DFT results

ferroelectric orthorhombic hafnium dioxide, scandium substituting for hafnium, charge +1, spin 1, about C1 symmetry, nucleus: Hf with 7 O at 2.02 to 2.25 Å, 2.25 Å from the atom with the most spin; r2SCAN on HSE06 geometries (remark: a lower, rearranged state exists; the electron may be partly the host's own; the isotropic part lacks core polarization); isotropic hyperfine coupling constant of ¹⁷⁷Hf -7.64 MHz; dipolar ¹⁷⁷Hf hyperfine coupling constant T (A∥ = a_iso + 2T) 0.36 MHz